1. α-BiF3, relaxed from Fm-3m: PBE+D3(BJ) E_form -2.26 eV per atom [experiment: formation enthalpy -910.4 kJ/mol, or -2.359 eV/atom (cubic, 298 K)]